First-principles data

formula, space group, system, method, remark, Epl of the lowest plasmon mode (best-conducting or average polarization) [eV]
Li2MgGe, Fm-3m, -, "r2SCAN, for the best-conducting or the mean polarisation", -, 1.12
Mo4TaTi2, "R-3m, No. 166", -, "r2SCAN, for the best-conducting or the mean polarisation", above a zero of ε1 at 1.36 eV that is too damped to count, 10.97
HgCd2, I4/mmm, -, "r2SCAN+rVV10, for the best-conducting or the mean polarisation", -, 7.42
Ba2PdP3, P21/c, -, "r2SCAN+rVV10, for the best-conducting or the mean polarisation", -, 0.95
HgLi9, "R-3m, No. 166", -, "r2SCAN, for the best-conducting or the mean polarisation", -, 7.27
Li7Zn5Ge3, P-43m, -, "r2SCAN, for the best-conducting or the mean polarisation", -, 2.11
AlNi2Si3, "C2221, No. 20", -, "r2SCAN, for the best-conducting or the mean polarisation", -, 20.01
BaThTe2, P63/mmc, -, "r2SCAN, for the best-conducting or the mean polarisation", -, 11.42
CdPdMg, "Pnma, No. 62", -, "r2SCAN, for the best-conducting or the mean polarisation", -, 8.73
NbBaTe3, "P63/mmc, No. 194", -, "r2SCAN, for the best-conducting or the mean polarisation", -, 14.18
PbNiMg, "Pnma, No. 62", -, "r2SCAN, for the best-conducting or the mean polarisation", -, 13.42
InMg2Li2, "R-3m, No. 166", -, "r2SCAN, for the best-conducting or the mean polarisation", -, 11.10
Cd2Lu, "P6/mmm, No. 191", "wavelength: 830, thickness: 10", "r2SCAN+rVV10, for the best-conducting or the mean polarisation", -, 5.30
Nb6RuPd, Pm-3, "wavelength: 633, thickness: 10", "r2SCAN, for the best-conducting or the mean polarisation", -, 10.80
SrPd2Sb2, P4/nmm, -, "r2SCAN, for the best-conducting or the mean polarisation", -, 13.43
InZnMg2, "Fm-3m, No. 225", -, "r2SCAN, for the best-conducting or the mean polarisation", -, 11.69